{"compound": "monoclinic La2AgP2O(1 1 0)", "space_group": "C2/m, monoclinic", "system": "thickness t = 12.1 Å", "method": "GGA-PBEsol", "electron affinity [eV]": 2.48}
{"compound": "SmCoSb2", "space_group": "P4/nmm", "method": "HSE", "density of states within about 0.2 eV of the Fermi level [states/eV per atom]": 0.418, "spin polarisation near the Fermi level [%]": 57.49, "largest spin moment on one atom [μB]": 5.747}